compound & space group & case & method & result \\
\hline
In$_6$As$_5$Sb & P3m1, no. 156 & (11$\bar{2}$0) plane strained biaxially by -1.5% & PET-OMat-S (machine-learned potential) & total energy per atom referenced to zero strain 3.937 meV/atom; mean in-plane normal stress in the tension-positive convention -1.390 GPa \\
Hf2Ta2NbC5 & R-3m & +2% biaxial strain in the (0001) plane, other dimensions held & SevenNet-l3i5 (machine-learned potential) & total energy per atom referenced to zero strain 18.22 meV/atom; mean in-plane normal stress in the tension-positive convention 11.91 GPa \\
Ga$_3$PAs$_2$ & P3m1, no. 156 & (0001) plane strained biaxially by +1.5% & SevenNet-0 (machine-learned potential) & total energy per atom referenced to zero strain 3.684 meV/atom; mean in-plane normal stress in the tension-positive convention 1.708 GPa \\
TaWCo$_6$ & P4/mmm, no. 123 & (001) plane strained biaxially by +1.6% & EAM (force field) & total energy per atom referenced to zero strain 0.768 meV/atom; mean in-plane normal stress in the tension-positive convention 0.532 GPa \\
beta-tritin tetranitride & P6$_3$/m, no. 176 & uniaxial strain ε = +2% along [0001] & PBEsol & total energy per atom referenced to zero strain 4.225 meV/atom; applied uniaxial stress (σ > 0 for tension) 4.134 GPa \\
KIr$_4$O$_8$ & I4/m, no. 87 & ε$_{biax}$ = -3% in the (001) plane, all other strains zero & PET-OMAD-S (machine-learned potential) & total energy per atom referenced to zero strain 15.49 meV/atom; mean in-plane normal stress in the tension-positive convention -7.269 GPa \\
BiSb$_3$SeTe$_5$ & Cm, no. 8 & (001) plane strained biaxially by -3% & PET-MAD-S 1.6+D3(BJ) (machine-learned potential) & total energy per atom referenced to zero strain 12.66 meV/atom; mean in-plane normal stress in the tension-positive convention -2.159 GPa \\
strontium aluminum tantalate (Sr$_2$AlTaO$_6$) & C2/m, no. 12 & uniaxial strain ε = +1.5% along [010] & PBEsol & total energy per atom referenced to zero strain 2.181 meV/atom; applied uniaxial stress (σ > 0 for tension) 4.131 GPa \\
SiGe3O8 & Immm & -3% biaxial strain in the (001) plane & PBE+D3(BJ) & total energy per atom referenced to zero strain 36.80 meV/atom; mean in-plane normal stress in the tension-positive convention -22.63 GPa \\
SnSiGe$_2$ & Pm, no. 6 & shear strain of +1.5% between the [001] and [010] directions & PBE & total energy per atom referenced to zero strain 0.635 meV/atom; tangential stress 0.532 GPa \\
MgMnGe & P4/nmm, no. 129 & uniaxial strain ε = -2.25% along [001] & PET-OMat-S (machine-learned potential) & total energy per atom referenced to zero strain 3.194 meV/atom; applied uniaxial stress (σ > 0 for tension) -2.840 GPa \\
cadmium(II) telluride (CdTe) & - & uniaxial strain ε = +1% along [111] & PET-OMAD-S+D3(BJ) (machine-learned potential) & total energy per atom referenced to zero strain 0.492 meV/atom; applied uniaxial stress (σ > 0 for tension) 0.484 GPa \\
Bi$_3$TeSe$_2$ & P$\bar{3}$m1, no. 164 & (0001) plane strained biaxially by -3% & GFN1-xTB (tight binding) & total energy per atom referenced to zero strain 9.985 meV/atom; mean in-plane normal stress in the tension-positive convention -1.932 GPa \\
WMoRuO$_9$ & P4mm, no. 99 & (110) plane strained biaxially by +1% & PBEsol & total energy per atom referenced to zero strain 2.746 meV/atom; mean in-plane normal stress in the tension-positive convention 3.268 GPa \\
SnGe3Si2N8 & Pm & +6.75% shear strain between [001] and [010] & PBEsol & total energy per atom referenced to zero strain 11.53 meV/atom; tangential stress 4.432 GPa \\
WMoSe4 & - & sheet, +1.2% biaxial strain in its plane & GFN1-xTB (tight binding) & total energy per atom referenced to zero strain 3.062 meV/atom; mean in-plane 2D stress (positive = tensile) 1.248 N/m \\